Simulation summary

At the r2SCAN level, the Ta-N pair (TaHf–NO) in ordered Hf0.5Zr0.5O2 (space group Pc, no. 7) (polar orthorhombic phase, Hf and Zr in alternate (001) planes, charge +2, at a 3-fold site of O, C1 symmetry, atom: the defect's N, with 1 O, 1 Ta, 1 Hf and 1 Zr as neighbours) shows an Einstein frequency along the stiffest axis (all other atoms fixed) of 686 cm^-1, an Einstein wavenumber along the intermediate principal axis (all other atoms fixed) of 524 cm^-1 and a lowest principal Einstein frequency of the atom with the rest of the lattice held fixed of 439 cm^-1.